DFT results

## trigonal PdNi$_{2}$ (space group P$\bar{3}$m1)
MACE-MPA-0 (machine-learned potential) results
volume: 12.6 Å³/atom